Calculated properties

[HSE06 hybrid DFT] Pb6SnS7 (space group Immm), neutral Cu interstitial, 28-atom cell: calculated largest gap near EF = 0.587 eV, calculated gap between the highest occupied and lowest unoccupied levels = 0.000 eV
[PET-OMAD-S (machine-learned potential)] ScAsSe(001) surface (space group Pnma), 4.5 Å slab: surface energy γ = 0.57 J/m^2
[HISS] CaC4O4 (space group I41/amd), (110) surface, 4.9 Å film: calculated minimum direct band gap = 6.041 eV
[HISS] HfZrTi3N5 (space group I4mm), neutral Ti antisite on the Hf site (Ti_Hf), cell size N_atoms = 50: density of states N(E) averaged over approximately EF ± 0.4 eV = 0.328 states/eV per atom
[GFN1-xTB (tight binding)] Pb5SSe4 (space group Immm): mean atomic volume = 25.4 Å3/atom
[PET-OMat-S+D3(BJ) (machine-learned potential)] MgCd4Se5(010) surface (space group Cm), 6.4 Å slab: surface energy γ = 0.51 J/m^2
[HISS] Na2LiTlCl6 (space group R3): calculated largest gap near EF = 4.599 eV, calculated gap between the highest occupied and lowest unoccupied levels = 4.599 eV
[DFT (PBEsol)] Co3Sn4 (space group R-3m): density of states N(E) averaged over approximately EF ± 0.4 eV = 0.899 states/eV per atom
[optB88-vdW] RhPd5 (space group Cmmm), (010) surface, 5.8 Å film: E_vac − EF = 5.11 eV
[HSE06 hybrid DFT] AgCd2GaSe4 (space group I-42m), Ge-on-Ga substitution (Ge_Ga), sublattice concentration 1/5 (remark: doubtful: it includes the strain energy of another functional's geometry): substitutional energy = 1.90 eV
[WC] In2Al2PAs3 (space group P3m1), (11-20) surface, 10.3 Å film: conduction band minimum below the vacuum level = 3.78 eV
[r2SCAN meta-GGA] hcp elemental silver (space group P63/mmc), substitutional Na (Na_Ag), sublattice concentration 1/36: substitutional energy = 0.06 eV